DD-r²SCANH predicts that InNaLi2Cl6 [R3] (cell parameters taken from Li2AgInCl6) has a calculated E_g (direct) of 7.020 eV.
r²SCAN+D4 predicts that CsNaPH [P3m1] (at 1 GPa) (remark: without LO-TO splitting) has a highest-frequency Γ mode without LO–TO splitting of 2251 cm-1.
r²SCAN predicts that Ba2AgAuSb2 [Pc] has a lattice constant a of 6.759 Å, a cell parameter along the b axis of 6.762 Å, a c-axis lattice parameter of 8.978 Å, a ρ_calc of 7.187 g cm⁻³, a mean nearest-neighbour distance of 3.050 Å and an angle between the a and c axes of the conventional cell of 112.1 degrees.
GGA-PBEsol gives CaAu2Al [R-3m] a softest optical mode frequency at q = 0 (negative if unstable) of 83.29 cm-1, a phonon-limited basal-plane resistivity at 300 K of 8.817 μΩ cm, an e-ph resistivity at 300 K (I ∥ c) of 25.98 μΩ cm, an electron-phonon coupling constant λ of 0.471 and an electron mean free path λ (300 K) of 9.286 nm.
r²SCAN predicts that CuHg2GaTeS3 [P1] has an E_form of -0.40 eV atom⁻¹.
PET-OMat-S (machine-learned potential) gives AlIrHfMg [F-43m] a longitudinal sound velocity v_l (polycrystalline) of 4.676 km/s, an isotropic aggregate V_S of 2.437 km/s and a θ_D^el of 318.6 K.
GGA-PBEsol gives FeCo2Ni5 [P2/m] a net magnetic moment μ of 1.12 μB per atom.
HISS gives GaIrGe [F-43m] a density of electronic states g(E) within roughly 0.2 eV on either side of the Fermi level of 0.437 states/eV per atom and an average Fermi velocity of 9.396 10⁵ m/s.